At the SOGGA level, a neutral Ni-on-Ga antisite defect (Ni_Ga) in GaNiFe6N2 (space group #225) (calculated in a cell of 40 atoms) (remark: doubtful: the result may owe much to the strain of another method's geometry) shows a spin polarisation near the Fermi level of -44.04 %, a net spin moment of the cell of 54.2 μB and a largest spin moment on one atom of 2.209 μB.